DFT results

Y2Ti2O5Se2 [I4/mmm], at 300 K
functional: r2SCAN meta-GGA
κ_ph: 5.8 W/m-K
isotope-pure lattice thermal conductivity (LTC): 5.8 W/m-K
lattice thermal conductivity at a crystallite size of 100 nm: 4.5 W/m-K
thermal diffusivity due to phonons: 2.7 mm²/s
constant-volume volumetric heat capacity ρc_v: 2.17 MJ/(m³ K)
anharmonic linewidth/frequency (heat-capacity-weighted, %): 3.2